DFT results

| Compound | Space group | System | Method | Remark | Energy of segregation from the guest's lower-energy side of the polar fault to its preferred site within or next to the fault (negative when bound) [eV] |
|---|---|---|---|---|---|
| SiC | #186 | interstitial Na at the (4,1) stacking fault on the (0001) plane, 4H polytype, Zhdanov symbol read towards the Si-terminated face, charge state q = +1 | PBEsol on rescaled r²SCAN geometries (VASP) | not checked against measurements; uncertain by about 0.005 eV from the potential step across the fault | 0.114 |